{"formula": "hydroxylated anatase TiO2 (001) facet with 4.7 singly coordinated OH groups per nm²", "case": "Ti atom (in C8H20N2Ti; bonded to 2 N, and to 2 O of the surface) of the adsorbed product of the step O-H* + O-Ti(NEt2)3* → (O)2Ti(NEt2)2* + HNEt2 (earlier: Ti(NEt2)4 binds at O-H and loses NEt2 as HNEt2), adsorbed at a surface density of 0.78 × 10¹⁴ per cm²", "xc": "r2SCAN ΔSCF on r2SCAN+rVV10 geometries", "remark": "not checked against measurements; the real surface's full reconstruction is left out; the product may have lower forms; less sure for a transition metal in a compound", "core-level Ti 2p3/2 binding-energy shift (relative to Ti bonded to 4 N in gaseous Ti(NEt2)4) [eV]": 1.50, "initial-state part of the Ti 2p3/2 shift (relative to Ti bonded to 4 N in gaseous Ti(NEt2)4) [eV]": 2.20, "final-state (screening) part of the Ti 2p3/2 shift (relative to Ti bonded to 4 N in gaseous Ti(NEt2)4) [eV]": -0.70}
{"formula": "bare TiN(100)", "case": "surface Ti atom (bonded to 5 N, and to Cl of the adsorbate; level with the adsorbate-free surface's top heavy atom) beside reacted SiH3Cl (split into SiH3 (on N and Ti) and Cl (on Ti)), coverage 0.86 per nm²", "xc": "PBEsol ΔSCF on r2SCAN+rVV10 geometries", "remark": "its lab check passed, but had no case like this; other products may be lower", "XPS chemical shift of Ti 2p3/2 from the substrate component [eV]": 0.15}
{"formula": "bare (001) surface of C54-TiSi2", "case": "Ti atom (in C9H24N3Ti; bonded to 3 N, and to 2 Si and Ti of the surface) of reacted Ti(NEtMe)4 (split into C9H24N3Ti (on Si and Ti) and C3H8N (on Ti)), adsorbed at a surface density of 0.64 × 10¹⁴ per cm²", "xc": "PBEsol ΔSCF on r2SCAN+rVV10 geometries", "remark": "its lab check passed, but had no case like this; the thin slab distorts; the surface is metastable, as it has a lower form; other products may be lower; less sure for a transition metal in a compound", "XPS chemical shift of Ti 2p3/2 from the substrate component [eV]": 1.32}